We ran HSE06 hybrid DFT on rhombohedral YIrH6 in R-3m, rhombohedral and found that its calculated least direct gap is 3.79 eV.
When tetragonal SmNiBC in P4/nmm, tetragonal is calculated with r2SCAN meta-GGA, the bulk modulus is 162 GPa.
We ran r²SCAN+rVV10 on cubic TaRe in Pm-3m, cubic and found that its net moment is 0.0 μB per atom.
Measurements on AlN (P63mc) find a thermal conductivity of 260 W/(m K) (wurtzite). When wurtzite aluminum nitride in P63mc, hexagonal (temperature: 300) is calculated with r2SCAN meta-GGA, the lattice thermal conductivity in its best direction at 300 K by the Boltzmann equation in r2SCAN is 349.29 W/(m K), the mean lattice thermal conductivity with one isotope of each element at 300 K by the Boltzmann equation in r2SCAN is 337.02 W/(m K), the share of the heat-carrying phonons' scattering that is by four-phonon collisions at 300 K by the Boltzmann equation in r2SCAN is 2.0 %, the free path beyond which half of the heat is carried at 300 K by the Boltzmann equation in r2SCAN is 273.3 nm, the lattice thermal conductivity along a at 300 K by the Boltzmann equation in r2SCAN is 349.29 W/(m K) and the lattice thermal conductivity along b at 300 K by the Boltzmann equation in r2SCAN is 349.29 W/(m K).